| Compound | Space group | Theory | Average volume per atom [Å³/atom] |
|---|---|---|---|
| Mn6MgO12 | Cc | r2SCAN+U | 10.4 |
| AuSb4P5 | P1 | r2SCAN+rVV10 | 24.2 |